DFT results

Sr2Al3InS8 (Pm)
functional: PBE
mean distance from In to its 4 nearest neighbours: 2.486 Å
mean distance from Al to its 4 nearest neighbours: 2.287 Å

In2GaAl2PAs4 (Cm)
functional: PBE
mean distance from In to its 4 nearest neighbours: 2.639 Å
mean distance from Ga to its 4 nearest neighbours: 2.475 Å

ordered In0.25Ga0.25Al0.5As0.5Sb0.5 (#6)
functional: PBE
mean distance from In to its 4 nearest neighbours: 2.734 Å
mean distance from Ga to its 4 nearest neighbours: 2.633 Å

InAlO3 (#8)
functional: PBEsol
mean distance from In to its 4 nearest neighbours: 2.108 Å

ordered YGaAl0.5In0.5N3 (#1)
functional: PBE
mean distance from In to its 4 nearest neighbours: 2.166 Å

ordered SrAl0.5In1.5S4 (#6)
functional: PBE
mean distance from In to its 4 nearest neighbours: 2.507 Å
mean distance from Al to its 4 nearest neighbours: 2.299 Å